First-principles data

When a regular Si-Si bond near the interface of SiO2 on relaxed Si0.25Ge0.75(001) (0.7 Å into the Si0.25Ge0.75 from interface 2, total charge 0, reaction: Si-Si + H2 → Si-H + H-Si) is calculated with HISS + transition-state theory with a kT/h prefactor (remark: one path at one site in one model; a route with other bond changes is lower; not checked against measurements), the log10(k_forward [s⁻¹]), ZPE included, at 125 °C is -9.4, the log10(k_forward [s⁻¹]), ZPE included, at 400 °C is -0.1, the log10 of the ZPE-corrected reverse rate constant in s⁻¹ at 125 °C is -14.2 and the log10 of the ZPE-corrected reverse rate constant in s⁻¹ at 400 °C is -2.9.